Calculated properties

Within transition-state theory on PBEsol with r2SCAN+rVV10's prefactor, Ag₁ on 3% biaxially strained (tensile) monolayer WS2 (remark: the same calculation in r2SCAN+rVV10 missed its lab check on barriers; only a scale, as the barrier is under 3 kT) is found to have a rate per path of hopping in the easiest direction (25 °C) of 5.2e+10 s⁻¹, a rate per path of hopping in the easiest direction (100 °C) of 9.1e+10 s⁻¹, a rate per path of hopping in the easiest direction (250 °C) of 1.7e+11 s⁻¹ and a rate per path of hopping in the easiest direction (400 °C) of 2.5e+11 s⁻¹.
restructured pre-fluorinated wurtzite ZnO(10-10) carrying F, following adsorption of 0.7 HF nm⁻² (1.34 nm² surface cell) was studied in rev-vdW-DF2//r2SCAN+rVV10 (remark: a rebuilt layer, which a real surface needn't reach), where its shift of the vacuum level from the unmodified surface (against the potential deep in the slab) equals -0.03 eV.
the TS for inward diffusion of Cl at Si-terminated TaSi2(10-12) (1.0 Cl/nm², most stable surface site ↔ most stable subsurface site within the top 2.15 Å) was studied in rev-vdW-DF2 (remark: the saddle leads to a state with a displaced host atom), where its height of Cl above the clean surface's top atoms equals -1.54 Å, its distance from Cl to the nearest Ta equals 2.33 Å, its distance from Cl to the nearest Si equals 2.46 Å and its Bader charge of Cl equals -0.76 e.
Within rev-vdW-DF2//r2SCAN+rVV10, the vacancy left by removing a top Fe atom (originally bonded to 5 F) and 3 F on FeF3(01-12) (5-fold-coordinated site) (1.33 nm² surface cell) (remark: not checked against measurements) is found to have a change in energy once the other metal atoms can change sites of -0.14 eV.
a single F-for-O substitution in an amorphous oxide with cation composition In:Ga:Zn = 1:3:2 (first shell of the O site before the defect is introduced: Ga at 1.85 Å, In at 2.09 and 2.09 Å) was studied in HSE06 (remark: a learned potential made the glass; not checked against measurements; one site in one model), where its Fermi level, counted upwards from the conduction band minimum, at which the ion takes two electrons and parts into a neutral O vacancy and a distant ion (charge +1) equals 0.22 eV.
one O2 molecule on free-standing pristine monolayer InSe (in its physisorption well) was studied in rev-vdW-DF2 on r2SCAN+rVV10 geometries (remark: the molecule can also react with the sheet), where its net spin moment equals 2 μB.
The band of the in-plane vibration of H bonded to three Rh (the higher in wavenumber of 2 such; one mode per cell) at the reacting site before the step Br* + H* → HBr (earlier: HBr dissociates at a bond to H) on clean Rh(111) (cell area 1.0 nm²) was studied in PBEsol (remark: such values missed their lab check in r2SCAN+rVV10), where its harmonic wavenumber equals 825 cm-1.
Within r2SCAN+rVV10, the reaction Ge-Se + HCl → Ge-Cl + H-Se of one molecule with one Ge-Se bond in GeSe2 (amorphous) (for one 2.4 Å Ge–Se bond selected for low product energy, attacked Ge coordinated by 4 Se, leaving Se by 2 Ge, Ge–Se–Ge angle 79°) (remark: barely checked against measurements; a learned potential made the glass; probably about 0.2 eV too low, to judge by coupled cluster on molecules; the highest of 3 saddles) is found to have a transition-state energy (relative to the free gas and the empty glass) of 0.44 eV and an activation barrier (from the molecule's lowest state beside the bond) of 0.86 eV.
Within DD-PBE0 on HSE06 geometries, Si on In's site next to a vacancy of In in zinc-blende InP (space group F-43m) (charge -1, spin 1/2, about C1 symmetry, nucleus: P with 4 In at 2.56 to 2.57 Å, 4.09 Å from the atom with the most spin) (remark: the isotropic part lacks core polarization) is found to have an isotropic ³¹P hyperfine coupling a of 27.1 MHz and an axial ³¹P hyperfine coupling b (A∥ = a + 2b) of 16.6 MHz.
(0001)-oriented wurtzite Al0.86B0.14N between short-circuited vanadium-terminated VN(111) electrodes (monodomain film with 8 cation planes, chemically ordered with the minority cation in zigzag chains, lattice mismatch taken up by straining the rocksalt VN) was studied in r2SCAN+rVV10 (remark: the same calculation in HSE06 missed its lab check; an interface reacted; sensitive to spin), where its electron barrier (interface that the polarization points away from) equals 2.16 eV, its electron barrier (interface that the polarization points toward) equals 2.44 eV, its hole barrier (interface that the polarization points away from) equals 2.95 eV and its hole barrier (interface that the polarization points toward) equals 2.67 eV.
Within G0W0@ωB97X-D3(BJ)//ωB97X-D3(BJ), gaseous TaHCl4 (name: tetrachlorohydridotantalum) (remark: not checked against measurements) is found to have a binding energy of occupied level 1 (counted from the highest, with levels of like energy grouped) of 11.0 eV, a binding energy of occupied level 2 (counted from the highest, with levels of like energy grouped) of 11.8 eV, a binding energy of occupied level 3 (counted from the highest, with levels of like energy grouped) of 12.1 eV, a binding energy of occupied level 4 (counted from the highest, with levels of like energy grouped) of 13.0 eV, a binding energy of occupied level 5 (counted from the highest, with levels of like energy grouped) of 13.0 eV and a binding energy of occupied level 6 (counted from the highest, with levels of like energy grouped) of 13.6 eV.
Within LDA on rescaled PBEsol geometries, the ledge along [0001] on the (10-10)-oriented surface of Co (space group P6_3/mmc) (monolayer-high step on the unreconstructed (4-1-30) vicinal surface, 8.6 Å wide terraces with closely spaced top two planes, edge termination second lowest in PBEsol energy, with 5-fold coordinated Co as its least coordinated atom) (remark: such dipoles came out smaller than the few measured ones) is found to have a step dipole moment per period (positive if it lowers the work function) of 0.323 D.
Within r2SCAN, In2O3 (Ia-3) with Mo on 1.56% of the In sites (4.8×10²⁰ cm⁻³) (periodic array of neutral dopants, site beside 6 O, at the undoped r2SCAN lattice, site symmetry -3) (remark: the same calculation in HSE06 missed its lab check; another form is close in energy, and other methods may prefer it; dopant states pin the Fermi level, so the carrier count is an estimate) is found to have a change from spin-orbit coupling in the optical effective mass (undoped host with as many electrons in rigid bands) of 0.0 %.
Within r2SCAN+rVV10, a neutral Al atom on Ga's site in clean GaSb(110) (1.58 nm² cell) is found to have a Bader charge of the Al atom (in the top atomic layer) of 1.63 e, a Bader charge of the Al atom (in the second atomic layer) of 1.78 e, a Bader charge of the Al atom (in the third atomic layer) of 1.82 e, a Bader charge of the Al atom (in the fourth atomic layer) of 1.83 e and a Bader charge of the Al atom (in the sixth atomic layer) of 1.83 e.
Within r2SCAN+rVV10//rev-vdW-DF2, the reaction SiH2Cl2* → SiHCl2* + H* on Si-terminated NiSi2(111) precovered with 8.7 Cl per nm² (1.15 nm² cell) (remark: the same calculation in rev-vdW-DF2 missed its lab check on clean surfaces' barriers; the surface itself rearranges; an adsorbed state may be short-lived) is found to have a reverse activation barrier from the separately adsorbed products of 1.06 eV.
Within transition-state theory with Eckart tunneling on r2SCAN-D4//ωB97X-D3(BJ), gas-phase ligand exchange between Ti(CH3)Cl3 and AlH(CH3)2 to form TiHCl3 and Al(CH3)3 (remark: not checked against measurements; overstated, as the saddle lies below the reactants) is found to have a log10 of the rate constant in cm³ molecule⁻¹ s⁻¹ (100 °C, high-pressure limit) of -14.8, a log10 of the rate constant in cm³ molecule⁻¹ s⁻¹ (200 °C, high-pressure limit) of -14.9, a log10 of the rate constant in cm³ molecule⁻¹ s⁻¹ (300 °C, high-pressure limit) of -15.0 and a log10 of the rate constant in cm³ molecule⁻¹ s⁻¹ (400 °C, high-pressure limit) of -15.1.
Within harmonic transition-state theory on optB88-vdW//rev-vdW-DF2, the elementary step CF2CCHC(CF2)O* → CFCCHC(CF2)O* + F* on the Al/Cu-terminated θ-CuAl2(101) surface (remark: the same calculation in rev-vdW-DF2 missed its lab check on barriers; the surface itself rearranges) is found to have a log10 of the backward rate constant in s⁻¹ (300 °C, per site at unit coverages) of -5.7.
Within HSE06, Lu on Hf's site next to Ti on Hf's site in monoclinic HfO2 (space group P21/c) (in its lowest form at each charge) (remark: the supercell may bias an open shell's anisotropy; not checked against measurements) is found to have a transition level above the valence band top at a hydrostatic volume change of -1.5% (+1/0) of 0.337 eV, a transition level above the valence band top at a hydrostatic volume change of +1.5% (+1/0) of 0.350 eV, a transition level above the valence band top at -2% biaxial strain in the (001) plane (+1/0) of 0.326 eV, a transition level above the valence band top at +2% biaxial strain in the (001) plane (+1/0) of 0.394 eV, a transition level above the valence band top at -1% strain under uniaxial stress along [100] (+1/0) of 0.340 eV and a transition level above the valence band top at +1% strain under uniaxial stress along [100] (+1/0) of 0.335 eV.
Within r2SCAN, wurtzite-type Al0.75Sc0.25N containing O at 6.25% of anion sites and charge-balancing cation vacancies at 2.08% of cation sites ((0001) film, equibiaxial strain +2%, one SQS realization (Al35Sc12N45O3), lowest unconstrained path found for polarization switching in 48 f.u.) (remark: not checked against measurements) is found to have a switching barrier of 58.2 meV per formula unit.
The Al-P pair (Al_{Si}–P_{Si}) in zircon (ZrSiO4) (charge +1, spin 1/2, about Cs symmetry, nucleus: O with 1 Si at 1.63 Å and 2 Zr at 2.12 to 2.31 Å, 2.79 Å from the atom with the most spin, mean of 2 alike) was studied in HSE06, where its principal ¹⁷O hyperfine value (smallest in size) equals 0.23 MHz, its principal ¹⁷O hyperfine value (middle in size) equals 0.38 MHz, its principal ¹⁷O hyperfine value (largest in size) equals -17.1 MHz and its core-polarization part of the isotropic ¹⁷O hyperfine coupling equals 4.61 MHz.
gaseous Ru(EtCp)(dmpd) (name: (2,4-dimethylpentadienyl)(ethylcyclopentadienyl)ruthenium (DER)) was studied in binary-encounter-Bethe (BEB) theory on G0W0 levels//ωB97X-D3(BJ) (remark: not checked against measurements), where its electron-impact ionization rate coefficient (Maxwellian electrons, kT = 2 eV) equals 2.6e-15 m³/s, its electron-impact ionization rate coefficient (Maxwellian electrons, kT = 3 eV) equals 1.5e-14 m³/s, its electron-impact ionization rate coefficient (Maxwellian electrons, kT = 5 eV) equals 7.8e-14 m³/s and its electron-impact ionization rate coefficient (Maxwellian electrons, kT = 10 eV) equals 3.5e-13 m³/s.
Within r2SCAN+rVV10, polar orthorhombic (Pca21) Hf0.5Zr0.5O2 with Sr on 3.12% of the cation sites and compensating vacancies on 1.56% of the O sites ((111) film at -2% biaxial strain, one quasi-random Zr16Hf15SrO63 cell, lowest unconstrained path found for polarization reversal in 32 formula units) (remark: not checked against measurements) is found to have a switching barrier of 29.6 meV per formula unit.
Within r2SCAN + transition-state theory with a kT/h prefactor, AsGaIn≡As• near Al2O3 on As-terminated In0.5Ga0.5As(001) (1.3 Å into the In0.5Ga0.5As from interface 1, the upper As-terminated (001) face of In0.5Ga0.5As against Al2O3, total charge 0, reaction: As-H → bare As + H on a nearby anion) (remark: one path at one site in one model; not checked against measurements) is found to have a log10 of the zero-point-corrected forward rate per second (at 125 °C) of -8.9 and a log10 of the zero-point-corrected forward rate per second (at 400 °C) of 0.2.
Within RPBE ΔSCF on r2SCAN+rVV10 geometries, a C atom (bonded to 3 C and O) of intact adsorbed tBuOH on bare Mo(110) (coverage 0.89 per nm²) (remark: its lab check passed, but had no case like this) is found to have a core-level C 1s binding energy (from the Fermi level, calibrated to one measured line) of 287.01 eV.